{"formula": "Fe(C2H7NO)(H2O)5³⁺ (aq)", "case": "octahedral, sextet, ligand bound by 1 alcohol O, protonated at amine N; ligand, in any protonation state: ethanolamine", "xc": "B3LYP-D4/C-PCM with no outer waters", "highest normal-mode frequency (harmonic) [1/cm]": 3812}
{"formula": "[MoF5(H2O)]⁻ dissolved in water", "case": "triplet state, octahedral geometry", "xc": "B3LYP-D4/C-PCM with no outer waters", "highest normal-mode frequency (harmonic) [1/cm]": 3797}
{"formula": "aqueous [Si(C2H4NO2)2(OH)4]²⁻", "case": "octahedral, singlet, ligand bound by 2 amine N; ligand, in any protonation state: glycinate", "xc": "B3LYP-D4/C-PCM with no outer waters", "highest normal-mode frequency (harmonic) [1/cm]": 3839}
{"formula": "[IrCl5(H2O)]⁻ dissolved in water", "case": "six-coordinate octahedral, total spin 1/2", "xc": "B3LYP-D4/C-PCM with no outer waters", "highest normal-mode frequency (harmonic) [1/cm]": 3752}
{"formula": "uncharged aqueous species [Ni(H2PO4)2(H2O)4]", "case": "octahedral, triplet, ligand bound by 2 phosphoryl O, protonated at phosphoryl O ×4; ligand, in any protonation state: phosphate", "xc": "B3LYP-D4/C-PCM with no outer waters", "highest normal-mode frequency (harmonic) [1/cm]": 3822}
{"formula": "[Hg(C2H3N3)(H2O)5]2+ cation in aqueous media", "case": "octahedral, singlet, ligand bound by 1 ring N, protonated at ring N; ligand, in any protonation state: 1,2,4-triazole", "xc": "B3LYP-D4/C-PCM with no outer waters", "highest normal-mode frequency (harmonic) [1/cm]": 3830}
{"formula": "[MoO3(C6H4NO2)(OH)]2− in water", "case": "distorted octahedral, singlet, ligand bound by 1 carboxyl O and 1 ring N; ligand, in any protonation state: picolinate", "xc": "B3LYP-D4/C-PCM with no outer waters", "highest normal-mode frequency (harmonic) [1/cm]": 3824}
{"formula": "aqueous [Ni(NH3)2(H2O)4]²⁺", "case": "octahedral, triplet", "xc": "B3LYP-D4/C-PCM with no outer waters", "highest normal-mode frequency (harmonic) [1/cm]": 3828}
{"formula": "[Cu(C2O4)(OH)]2− in water", "case": "linear, singlet, ligand bound by 1 carboxyl O; ligand, in any protonation state: oxalate", "xc": "B3LYP-D4/C-PCM with no outer waters", "highest normal-mode frequency (harmonic) [1/cm]": 3796}
{"formula": "aqueous [MoO(HO2)(O2)2(H2O)]⁻", "case": "roughly pentagonal bipyramidal, singlet, ligand bound by 5 O, protonated at O; ligand, in any protonation state: peroxide", "xc": "B3LYP-D4/C-PCM with no outer waters", "highest normal-mode frequency (harmonic) [1/cm]": 3842}
{"formula": "aqueous [Pt(C5H7O2)(H2O)2]⁺", "case": "square planar, singlet, ligand bound by 2 carbonyl O; ligand, in any protonation state: acetylacetonate", "xc": "B3LYP-D4/C-PCM with no outer waters", "highest normal-mode frequency (harmonic) [1/cm]": 3770}
{"formula": "monocation [Ce(H3SiO4)(OH)(H2O)6]⁺ in water solution", "case": "square antiprismatic, doublet, ligand bound by 1 O, protonated at O ×3; ligand, in any protonation state: silicate", "xc": "B3LYP-D4/C-PCM with no outer waters", "highest normal-mode frequency (harmonic) [1/cm]": 3842}
{"formula": "uncharged aqueous species [Ta(C3H2O4)(OH)3(H2O)]", "case": "distorted octahedral, singlet, ligand bound by 2 carboxyl O; ligand, in any protonation state: malonate", "xc": "B3LYP-D4/C-PCM with no outer waters", "highest normal-mode frequency (harmonic) [1/cm]": 3820}
{"formula": "uncharged aqueous species [Zr(C2H4NO2)2(OH)2(H2O)]", "case": "capped octahedral, singlet, ligand bound by 2 amine N and 2 carboxyl O; ligand, in any protonation state: glycinate", "xc": "B3LYP-D4/C-PCM with no outer waters", "highest normal-mode frequency (harmonic) [1/cm]": 3824}
{"formula": "uncharged aqueous species [ZrCl3(OH)(H2O)2]", "case": "distorted octahedron, spin multiplicity 1", "xc": "B3LYP-D4/C-PCM with no outer waters", "highest normal-mode frequency (harmonic) [1/cm]": 3870}
{"formula": "monocation [Cd(NH2OH)(OH)(H2O)4]⁺ in water solution", "case": "octahedral, singlet, ligand bound by 1 amine N, protonated at O on N; ligand, in any protonation state: hydroxylamine", "xc": "B3LYP-D4/C-PCM with no outer waters", "highest normal-mode frequency (harmonic) [1/cm]": 3833}